DFT results

r²SCAN+rVV10 gives TlZnGaBr4 [P21/m] a centroid of the occupied Ga 4s PDOS (E_VBM = 0) of -2.83 eV, an electron occupation of the 4p subshell per gallium atom of 0.9, an electron occupation of the 4p subshell per bromine atom of 5.5 and a centroid of the occupied Br 4p PDOS (E_VBM = 0) of -2.01 eV. r²SCAN+rVV10 predicts that Al2BiAs [I-42d] has a centroid of the occupied As 4s PDOS (E_VBM = 0) of -11.28 eV, an electron occupation of the 4p subshell per arsenic atom of 3.9 and a centroid of the occupied As 4p PDOS (E_VBM = 0) of -3.21 eV. r²SCAN+rVV10 gives KPbBiBr6 [P-31c] a centroid of the occupied Bi 6s PDOS (E_VBM = 0) of -9.29 eV, an electron occupation of the 6p subshell per bismuth atom of 2.0, an electron occupation of the 4p subshell per bromine atom of 5.4 and a centroid of the occupied Br 4p PDOS (E_VBM = 0) of -1.40 eV. r²SCAN+rVV10 gives CsAg2Sc3Se6 [C2/m] a centroid of the occupied Se 4p PDOS (E_VBM = 0) of -2.38 eV. r²SCAN+rVV10 predicts that Cs2Li2US4 [C2/m] has a centroid of the occupied S 3p PDOS (E_VBM = 0) of -2.86 eV. r²SCAN+rVV10 predicts that K2TlInCl4 [P2/m] has a centroid of the occupied In 5s PDOS (E_VBM = 0) of -1.90 eV, an electron occupation of the 5p subshell per indium atom of 0.8, an electron occupation of the 3p subshell per chlorine atom of 5.6 and a centroid of the occupied Cl 3p PDOS (E_VBM = 0) of -2.21 eV. r²SCAN gives AgInTiS3 [Cmcm] a centroid of the occupied Ti 3d PDOS (E_VBM = 0) of -3.37 eV, an electron occupation of the 3p subshell per sulfur atom of 4.7 and a centroid of the occupied S 3p PDOS (E_VBM = 0) of -3.36 eV. r²SCAN predicts that Li3CuNp2S6 [C2/m] has a centroid of the occupied S 3p PDOS (E_VBM = 0) of -2.88 eV. r²SCAN+rVV10 predicts that Rb2HfSeS2 [Cmcm] has a centroid of the occupied S 3p PDOS (E_VBM = 0) of -2.08 eV. r²SCAN+rVV10 gives CsLuZnTe2Se [Cmcm] a centroid of the occupied Se 4p PDOS (E_VBM = 0) of -2.76 eV. r²SCAN+rVV10 gives CsCeSnSe4 [P2_1/m] a centroid of the occupied Sn 5s PDOS (E_VBM = 0) of -8.71 eV, an electron occupation of the 5p subshell per tin atom of 2.1, an electron occupation of the 4p subshell per selenium atom of 4.6 and a centroid of the occupied Se 4p PDOS (E_VBM = 0) of -2.49 eV. r²SCAN gives Np2H2SeS [P-3m1] a centroid of the occupied Se 4p PDOS (E_VBM = 0) of -3.34 eV, an electron occupation of the 3p subshell per sulfur atom of 4.5 and a centroid of the occupied S 3p PDOS (E_VBM = 0) of -3.57 eV. r²SCAN+rVV10 predicts that NiGeS3 [C2/m] has a centroid of the occupied S 3p PDOS (E_VBM = 0) of -3.52 eV. r²SCAN+rVV10 gives HfTe4Br6 [P-1] a centroid of the occupied Br 4p PDOS (E_VBM = 0) of -1.93 eV. r²SCAN+rVV10 predicts that Rb2Mg2InCl7 [I4/mmm] has a centroid of the occupied Cl 3p PDOS (E_VBM = 0) of -2.09 eV. r²SCAN+rVV10 gives KIn4I5 [I4/m] a centroid of the occupied I 5p PDOS (E_VBM = 0) of -2.63 eV. r²SCAN predicts that chalcopyrite BeGeAs2 has a centroid of the occupied As 4p PDOS (E_VBM = 0) of -3.28 eV. r²SCAN+U+rVV10 gives Tl2MnIn2Cl6 [C2/m] a centroid of the occupied In 5s PDOS (E_VBM = 0) of -2.63 eV, an electron occupation of the 5p subshell per indium atom of 0.9, an electron occupation of the 3p subshell per chlorine atom of 5.5 and a centroid of the occupied Cl 3p PDOS (E_VBM = 0) of -3.24 eV. r²SCAN+rVV10 predicts that CsPb2GaCl8 [P-1] has a centroid of the occupied Ga 4s PDOS (E_VBM = 0) of -7.39 eV, an electron occupation of the 4p subshell per gallium atom of 1.6, an electron occupation of the 3p subshell per chlorine atom of 5.5 and a centroid of the occupied Cl 3p PDOS (E_VBM = 0) of -1.71 eV. r²SCAN+rVV10 predicts that KSrLaBr6 [P-31c] has a centroid of the occupied Br 4p PDOS (E_VBM = 0) of -0.92 eV. r²SCAN+rVV10 predicts that Ag2HgSnTe3S [Cm] has a centroid of the occupied S 3p PDOS (E_VBM = 0) of -3.39 eV. r²SCAN+rVV10 gives CsNaPaBr6 [P-31c] a centroid of the occupied Br 4p PDOS (E_VBM = 0) of -3.29 eV. r²SCAN+rVV10 predicts that Cs2SnI5Cl [I4mm] has a centroid of the occupied I 5p PDOS (E_VBM = 0) of -1.36 eV, an electron occupation of the 3p subshell per chlorine atom of 5.5 and a centroid of the occupied Cl 3p PDOS (E_VBM = 0) of -2.40 eV. r²SCAN+rVV10 gives KTl2InCl6 [R-3] a centroid of the occupied In 5s PDOS (E_VBM = 0) of -6.29 eV, an electron occupation of the 5p subshell per indium atom of 1.4, an electron occupation of the 3p subshell per chlorine atom of 5.5 and a centroid of the occupied Cl 3p PDOS (E_VBM = 0) of -1.51 eV.